Computed values

When the reaction Co(CO)$_4$* → Co(CO)$_3$* + CO* on the Co/Si termination of CoSi(100) precovered by CH$_3$ at 5.1 per nm² (simulation cell of 1.17 nm² in the surface plane) is calculated with r²SCAN+rVV10//rev-vdW-DF2 (remark: the same calculation in rev-vdW-DF2 missed its lab check on clean surfaces' barriers; the barrier may be too low, as DFT didn't follow the whole path; no saddle was found on the path; the slab's lower magnetic state isn't used; the top lies below the separated reactants or products), the E$_{max}$(proposed path) − E(gas-phase reactant) is -2.19 eV.
When the reaction RhF6* → RhF5* + F* on Al/Rh-terminated RhAl(110) precovered with 15.8 Rh per nm² (1.01 nm² cell) is calculated with optB88-vdW//rev-vdW-DF2 (remark: the same calculation in rev-vdW-DF2 missed its lab check on clean surfaces' barriers; the surface itself rearranges), the apparent activation energy relative to the gas-phase reactant is -4.18 eV.
We ran PBEsol on r²SCAN geometries on calcium diffusing by the vacancy mechanism in TaN (tantalum nitride) [P$\bar{6}$m2] (substitutional on the Ta site, paired with V_Ta) (remark: the same calculation in r2SCAN missed its lab check; a structure wasn't relaxed in its final electronic state) and found that its activation energy for diffusion with a frozen-in vacancy concentration is 3.01 eV.
When a bilayer of HfSSe (S-Hf-Se from the bottom) in AbC CaB stacking (stacking order: bottom → top, anions: uppercase) is calculated with optB86b-vdW (remark: not checked against measurements), the potential step (top vacuum minus bottom vacuum) is -45.2 mV.
When an ordered monolayer of the amine C4H11N (R-NH2 → RNH2*, R = butyl) on clean (1$\bar{1}$02) facet of α-phase Al$_2$O$_3$ (packing density 4.11 molecules/nm², 1 per supercell) is calculated with r²SCAN+rVV10 on rev-vdW-DF2 geometries (remark: this kind of calculation missed its lab check; such changes were mostly too negative), the vacuum level shift ΔE$_{vac}$ on coating, excluding band bending is -2.23 eV.
When the reaction CFO* → CF* + O* on Ir(100) is calculated with rev-vdW-DF2 (remark: this method missed its lab check), the activation energy (E$_a$) relative to the adsorbed reactant state is 0.75 eV.
When the gas-phase dissociative ionization e⁻ + V(NtBu)H3 → VH3⁺ (rearranged) + NtBu + 2 e⁻ is calculated with ωB97M-V//ωB97X-D3(BJ) (remark: not checked against measurements; unsure, as CCSD(T) disagrees), the thermodynamic energy threshold E$_{thr}$ at 0 K is 10.72 eV.
When Ba on Hf's site next to Ta on Hf's site in monoclinic HfO2 [P21/c] (charge -2, spin 1/2, about C1 symmetry, nucleus: Ba with 7 O at 2.36 to 2.59 Å, part of the defect, 3.35 Å from the atom with the most spin) is calculated with r²SCAN on HSE06 geometries (remark: the sign means little, as η is near 1), the quadrupole coupling constant eQV_zz/h of ¹³⁷Ba is -88.5 MHz.
When Rh dissolved in Ta$_2$C (tantalum hemicarbide) [P$\bar{3}$m1] (chemical-potential range limited by precipitation of the pure elements or by vacancies forming spontaneously, without other compounds as competing phases) is calculated with r²SCAN (remark: not checked against measurements), the equilibrium E$_a$ for interstitial diffusion from the ground-state site, Ta-rich is 6.54 eV and the equilibrium E$_a$ for interstitial diffusion from the ground-state site, C-rich is 7.64 eV.
We ran r²SCAN+rVV10 on a short-circuited stack of SrO-ended SrRuO$_3$(001) bottom electrode, tetragonal P4mm PbTiO$_3$ (001) film and SrO-ended SrMoO$_3$(001) top electrode (17 cation planes thick, ending in TiO2, cubic perovskite SrRuO3 and cubic perovskite SrMoO3 strained to fit the film, abrupt single-domain model, polarized away from the top interface, reached by spontaneous reversal from the opposite polarity, planes counted from the interface that the polarization points away from) (remark: not checked against measurements) and found that its local density of states at the Fermi energy in cation plane 7 is 1.9e-06 per eV per cation, its local density of states at the Fermi energy in cation plane 8 is 1.3e-05 per eV per cation, its local density of states at the Fermi energy in cation plane 9 is 7.7e-05 per eV per cation, its local density of states at the Fermi energy in cation plane 10 is 0.00011 per eV per cation, its local density of states at the Fermi energy in cation plane 11 is 0.0055 per eV per cation and its local density of states at the Fermi energy in cation plane 12 is 0.00084 per eV per cation.
We ran HSE06-D3(BJ)//r²SCAN+rVV10 on the etch step (*O)3SiF + HF(g) → (*O)2SiF2 + *OH (HF breaking the Si-O back bond, with a neighbouring group of the surface as the proton's relay) on α-cristobalite SiO$_2$(101) surface with 4.9 NH$_2$ groups per nm² (periodic slab with a lateral area of 1.63 nm²) (remark: not checked against measurements; the surface is metastable, as it has a lower form) and found that its adsorption energy E$_{ads}$ before reaction (negative = exothermic) is -0.63 eV, its energy of reaction (infinitely separated reactants to product) is -0.25 eV and its energy change on forming the product from the separated reactants at the most favourable site identified is -0.37 eV.
We ran r²SCAN with half a core hole on an O atom (of a hydroxyl; neighbours Zn at 2.03 Å (which has 4 O), Ga at 2.09 Å (5 O), Zn at 2.09 Å (4 O); H at 0.973 Å; 0.97 Å from the defect) at interstitial H (charge +1; as a hydroxyl; nearest metals Ga at 2.3 Å, Zn at 2.5 Å, Zn at 2.5 Å, Ga at 2.9 Å and Ga at 3.1 Å) in amorphous oxide of Ga and Zn in the atomic ratio 2:1 (spectrum broadened by 1 eV, photon energies calibrated using the experimental ZnO peak) (remark: such values missed their lab check; a learned potential made the glass) and found that its oxygen K-edge XAS onset (0.25 Mb cross-section threshold) is 534.26 eV, its O K-edge XAS centroid (528–548 eV) is 540.24 eV, its 1st peak energy in O K-XANES (of 4 peaks) is 537.5 eV, its O K-edge NEXAFS peak energy (2nd peak out of 4) is 540.1 eV, its oxygen K-edge NEXAFS peak position (3rd peak out of 4) is 545.3 eV and its oxygen K-edge absorption peak energy (4th of 4 peaks) is 547.0 eV.
We ran HSE06 ΔSCF on r²SCAN+rVV10 geometries on a C atom (in CH3O; bonded to 3 H and O) of reacted SiMe3(OMe) (split into C3H9Si (on O) and CH3O (on Zr)) on bare monoclinic ZrO2(-111) (coverage 0.75 per nm²) (remark: its lab check passed, but had no case like this; other products may be lower) and found that its C 1s core ionization energy (relative to the vacuum level of the surface with no adsorbate, calibrated using one experimental peak) is 291.11 eV.
We ran DD-PBE0 on interstitial hydrogen in amorphous indium hafnium oxide (In:Hf = 5:1) (sample #6, 155 atoms) (remark: a learned potential made the glass; the activation energy is too high, to judge by measurements on In-Ga-Zn oxides) and found that its long-range diffusion barrier relative to the most stable site, q = +1 is 1.60 eV.
We ran GGA-PBEsol on the polar orthorhombic Pca21 phase of ZrO$_2$ codoped with nitrogen on 3.12% and chlorine on 3.12% of the anion sites (variable-cell relaxation to zero stress, Zr$_{32}$O$_{60}$N$_2$Cl$_2$ supercell) (remark: not checked against measurements) and found that its cell length a is 5.287 Å, its unit-cell edge b is 5.085 Å and its lattice constant c is 5.099 Å.
When a regular As-As bond near the interface of Al2O3 on As-terminated GaAs(001) (1.0 Å into the GaAs from interface 1, the upper As-terminated (001) face of GaAs against Al2O3, total charge 0, reaction: As-As + NH3 → As-NH2 + H-As) is calculated with HSE (remark: one path at one site in one model; the products have a lower arrangement; not checked against measurements), the final-state energy relative to the isolated neutral site and gas-phase NH$_3$ is 1.50 eV.
We ran r²SCAN on a Zn atom (bonded to 4 O; 2.77 Å from the defect) at an O vacancy holding one H (charge -1; as H on metal; the missing O was bonded to 1 Ga and 3 Zn; nearest metals Zn at 1.7 Å, Ga at 1.9 Å, Zn at 1.9 Å, Zn at 2.0 Å and Zn at 3.5 Å) in amorphous oxide of Ga and Zn in the atomic ratio 1:2 (remark: such values missed their lab check; a learned potential made the glass; it may ionize in a larger cell; metals trap two of the electrons, and in HSE06 such forms are almost never as stable as charge +1) and found that its ⁶⁷Zn NMR quadrupolar coupling parameter C_Q is 13.5 MHz and its quadrupolar asymmetry parameter η$_Q$ is 0.23.
We ran r²SCAN molecular dynamics on a primary knock-on tungsten atom in WS$_2$ (tungsten disulfide) (2H phase, S coordination 6, 150 atoms, 0 K, r2SCAN+rVV10 a and c, Miller-Bravais recoil direction [-0.32 1 -0.68 -0.47], 16° from the nearest bond, impact parameter 0.7 Å relative to the S atom 2.3 Å ahead, one trajectory, recoil energy 18.8 eV) and found that its PKA displacement at t = 10.43 fs is 0.45 Å, its PKA displacement at t = 13.2 fs is 0.56 Å, its PKA displacement at t = 19.3 fs is 0.78 Å, its PKA displacement at t = 28.46 fs is 1.04 Å, its PKA displacement at t = 42.08 fs is 1.37 Å and its PKA displacement at t = 62.05 fs is 1.83 Å.
When one additional C atom incorporated in an amorphous Ti$_{35}$Al$_{15}$N$_{50}$ matrix (in one cell, at the most stable site, with nearby atoms Ti 2.04, Al 2.07, Ti 2.13, Ti 2.14, Ti 2.24, Ti 2.25 Å away, without zero-point energy) is calculated with r²SCAN (remark: not checked against measurements; a most stable site has a host atom moved to another place, and a lower one may have been missed; a learned potential made the glass), the dissolution energy at the most stable site, per atom, with diamond as reference is -0.69 eV.
We ran r²SCAN on a Ga atom (bonded to 4 O; 3.58 Å from the defect) at an O vacancy (charge +2; the missing O was bonded to 2 Ga; nearest metals Ga at 2.5 Å, Ga at 2.9 Å, Ga at 3.2 Å, Ga at 3.4 Å and Ga at 3.6 Å) in Ga$_2$O$_3$ in the amorphous phase (remark: not checked against measurements; a learned potential made the glass; includes a lasting rearrangement of the glass; without the cell's charged background, about 0.2 eV higher per unit of positive charge; with the core hole its sign may differ) and found that its Ga 1s binding energy shift without final-state effects, relative to the Ga average in the defect-free film is 0.53 eV and its initial-state contribution to the Ga 1s binding energy shift, referenced to the same atom with no defect present is 0.03 eV.
We ran HSE06 on r²SCAN geometries on an O atom (bonded to 1 In and 2 Ga; 3.69 Å from the defect) at interstitial H (charge +1; as a hydroxyl; nearest metals In at 2.4 Å, Zn at 2.6 Å, In at 2.6 Å, In at 2.9 Å and Ga at 3.0 Å) in amorphous InGaZnO_x (In/Ga/Zn molar ratio 3/1/1) (remark: such values missed their lab check; a learned potential made the glass; the sign means little, as η is near 1) and found that its nuclear quadrupole coupling constant C_Q of ¹⁷O is 5.06 MHz.
We ran r²SCAN on HSE06 geometries on a F$_{O}$-B$_{Mg}$ pair in MgO (magnesium oxide) (charge +1, spin 1/2, about Cs symmetry, nucleus: O with 6 Mg at 2.10 to 2.12 Å, 3.0 Å from the atom with the most spin) (remark: in a test radical the isotropic part was over 25% off the all-electron value) and found that its ¹⁷O isotropic hyperfine coupling constant is -8.29 MHz and its ¹⁷O anisotropic hfi parameter (A∥ − a)/2 is -0.38 MHz.
We ran PBE0-D3(BJ)/SMD//B3LYP-D4 on the aqueous cleavage of the Si-N bond of SiF3-NHSi(CH3)3 (a cluster model of SiCN) by HF2⁻ (3 further explicit waters, etchant at 1 mol/L, associative path) (remark: this method missed its lab check) and found that its free-energy change at 25 °C on going from the separated reactants to the fourth transition state (in which Si–N breaks and H is transferred) is -4.1 kJ mol⁻¹ and its Gibbs free energy change from the separated reactants to the product complex at 25 °C is -70.7 kJ mol⁻¹.
We ran ωB97X-D3(BJ) on the gas-phase protolysis Cu(P(CH3)3)(acac) + HCl → Cu(P(CH3)3)Cl + Hacac (Hacac: acetylacetone (enol), acac: acetylacetonate) and found that its bond length r(Cu–O) (reactant 1, reacting bond) is 1.99 Å, its BO_Mayer(Cu–O) of the reacting bond in reactant 1 is 0.83, its Cu partial charge in the first reactant (Hirshfeld scheme) is 0.29 e, its H–Cl bond length (reacting bond, second reactant) is 1.28 Å and its MBO of the reacting H–Cl bond in reactant 2 is 0.99.
We ran r²SCAN with a full core hole on an O atom (neighbours In at 2.20 Å (which has 6 O), In at 2.21 Å (6 O), In at 2.23 Å (6 O), In at 2.31 Å (6 O)) in amorphous In2O3 (defect-free, quenched sample 6, 1 eV broadening, energy scale calibrated to ZnO's measured peak) (remark: such values missed their lab check; a learned potential made the glass) and found that its oxygen K-edge XAS onset (0.25 Mb cross-section threshold) is 531.38 eV, its O K-edge XAS centroid (528–548 eV) is 538.11 eV, its 1st peak energy in O K-XANES (of 3 peaks) is 533.7 eV, its O K-edge NEXAFS peak energy (2nd peak out of 3) is 538.4 eV and its oxygen K-edge NEXAFS peak position (3rd peak out of 3) is 544.6 eV.
We ran ωB97M-V/SMD//B3LYP-D4 on neutral hydrolysis in water of the Si–C linkage in SiF$_3$–CH$_2$F (cluster model of a low-k film as made or after plasma exposure) (pure water, 3 explicit water molecules added, associative alternative to the lowest pathway identified) (remark: this method missed its lab check; rough, as a constrained structure stands in for a saddle) and found that its free energy of activation ΔG$_{act}$ (25 °C, max. rise from reactants or any prior minimum) is 133.6 kJ mol⁻¹.
We ran LAK on r²SCAN geometries on an O atom (bonded to 1 In, 2 Ga and 1 Zn; 3.20 Å from the defect) at interstitial H (charge +1; as a hydroxyl; nearest metals Zn at 2.2 Å, Zn at 2.6 Å, Ga at 2.7 Å, Ga at 2.8 Å and In at 2.9 Å) in amorphous InGaZnO_x (In/Ga/Zn molar ratio 1/2/1) (remark: such values missed their lab check; a learned potential made the glass) and found that its nuclear quadrupole coupling constant C_Q of ¹⁷O is -1.93 MHz.
We ran r²SCAN+rVV10 on Ca/Zr co-substituted AlN in the layered hexagonal phase, kept flat, with cation-site fractions of 8.33% and 8.33%, respectively (on a wurtzite-phase (0001) template at 0% epitaxial strain, single quasirandom Al$_{40}$Ca$_4$Zr$_4$N$_{48}$ supercell) (remark: not checked against measurements) and found that its energy relative to the wurtzite film is 362.5 meV per formula unit.
We ran HSE06 on r²SCAN geometries on an O atom (bonded to 4 In; 3.15 Å from the defect) at interstitial H (charge -1; as a hydroxyl; nearest metals Ga at 2.3 Å, In at 2.4 Å, In at 2.5 Å, In at 2.7 Å and In at 2.8 Å) in amorphous In-Ga oxide (In:Ga = 2:1) (remark: such values missed their lab check; a learned potential made the glass; it may ionize in a larger cell; metals trap two of the electrons, and in HSE06 such forms are almost never as stable as charge +1) and found that its nuclear quadrupole coupling constant C_Q of ¹⁷O is 1.82 MHz.
When N_O point defect close to the interface of amorphous HfO$_2$ on amorphous In$_2$O$_3$ (2.3 Å into the a-In$_2$O$_3$ from interface 1) is calculated with HSE (remark: one site in one model; one charge is only metastable; the glass itself may hold the carrier; includes a wider rearrangement of the stack; this method missed its lab check), the (+4/+3) charge transition level above the VBM of amorphous In$_2$O$_3$ is 2.29 eV, the (+2/+1) charge transition level above the VBM of amorphous In$_2$O$_3$ is 2.12 eV, the (+2/-1) charge transition level above the VBM of amorphous In$_2$O$_3$ is 2.10 eV and the (+1/0) charge transition level above the VBM of amorphous In$_2$O$_3$ is 2.29 eV.
We ran r²SCAN on HSE06 geometries on the Ag$_{Ti}$ defect in tetragonal strontium titanate [I4/mcm] (charge -2, spin 1/2, about Ci symmetry, nucleus: Sr with 12 O at 2.54 to 3.13 Å, 3.41 Å from the atom with the most spin, mean of 4 alike) (remark: some of the distortion may be the host's own; the isotropic part lacks core polarization) and found that its a$_{iso}$(⁸⁷Sr) is 0.94 MHz and its b(⁸⁷Sr) (hyperfine convention A∥ = a + 2b) is -0.02 MHz.
When the rupture of the Si–O bond of Si(NH$_2$)$_2$(OH)-OSiH$_3$ (a model cluster for silicon oxynitride) by a water molecule with the aid of NH$_3$ in aqueous solution (3 extra explicit H2O, [etchant] = 1 M, associative pathway) is calculated with ωB97M-V/C-PCM//B3LYP-D4 (remark: this method missed its lab check), the Gibbs free energy change from the separated reactants to the product complex at 25 °C is 47.8 kJ mol⁻¹.